Computed values

CH3I adsorbed on Si-terminated IrSi(011) (axes b < a < c) was studied in rev-vdW-DF2 (remark: this method missed its lab check), where its binding energy to the surface (negative if bound) equals -0.64 eV and its E_f [CH4(g)/HI(g)/H2(g) reference] equals 0.02 eV. Within r²SCAN on HSE06 geometries, a zirconium interstitial defect (Zr_i) in diamond cubic silicon in Fd-3m (charge +1, spin 3/2, about Td symmetry, nucleus: Si with 4 Si at 2.32 to 2.47 Å and 1 Zr at 2.53 Å, 2.53 Å from the atom with the most spin, mean of 4 alike) (remark: the isotropic part lacks core polarization) is found to have an isotropic ²⁹Si hyperfine parameter A_iso of -0.87 MHz and a ²⁹Si dipolar hyperfine coupling T (A∥ = a_iso + 2T) of -1.00 MHz. Within r²SCAN, Ag dissolved in titanium trialuminide in I4/mmm (Δμi ≤ 0 and vacancy E_f ≥ 0 as the only bounds on the rich limits, no limits from other compounds) (remark: this method missed its lab check; this route is in doubt) is found to have a Ti-rich equilibrium activation enthalpy of diffusion via V_Al, with its most stable site as the zero of energy of 2.88 eV and an activation energy for Al-vacancy-mediated diffusion at equilibrium under Al-rich conditions, referenced to the most stable site of 4.08 eV. An N atom (bonded to 2 C and Hf, and to Ru of the surface; one of 2 alike) of intact adsorbed Hf(NMe2)4 on (2×2)-O_hcp/Ru(0001) at θ_O = 0.25 (at a coverage of 0.99/nm²) was studied in RPBE ΔSCF on r²SCAN+rVV10 geometries (remark: its lab check passed, but had no case like this), where its binding energy Eb of the nitrogen 1s level with respect to the Fermi energy after calibration to one experimental line equals 397.66 eV.